bare (111) face of platinum, reaction [C6H7N]* + Ru(tmm)(CO)3 → [C6H7N]Ru(tmm)(CO)2* + CO (Ru(tmm)(CO)3 = tricarbonyl(trimethylenemethane)ruthenium) at a full inhibitor layer of aniline (bound by aniline → aniline*; 1.8 per nm²), cell footprint 1.67 nm² | rev-vdW-DF2//r2SCAN+rVV10 (remark: not checked against measurements) | reaction energy with the products still adsorbed, referenced to the separated reactants: -1.44 eV
conversion of adsorbed CH3NC and adsorbed oxygen into adsorbed CH2NC and adsorbed OH on Mo(111) | r2SCAN+rVV10//rev-vdW-DF2 (remark: not checked against measurements) | reaction energy with each species adsorbed separately: 0.49 eV